Calculated properties

According to DFT (r2SCAN), Au4 Ca3 Pd2 (space group No. 12) has a CIELAB lightness L* of 76, a CIELAB a* (+ red, − green) of 2, a CIELAB b* of 2 and a C* of 3. At the DFT (r2SCAN) level, Pd1 Pt3 Zn1 (space group No. 11) shows a CIELAB lightness L* of 84, a CIELAB a* (+ red, − green) of 1, a CIELAB b* of 5 and a C* of 5. According to DFT (r2SCAN), Ni5 Sb1 Sn1 (space group No. 123) has a CIELAB lightness L* of 81, a CIELAB a* (+ red, − green) of 3, a CIELAB b* of 10 and a C* of 11. According to DFT (r2SCAN), Ga3 Pt4 Zn4 (space group No. 71) has a CIELAB lightness L* of 76, a CIELAB a* (+ red, − green) of 2, a CIELAB b* of 2 and a C* of 3.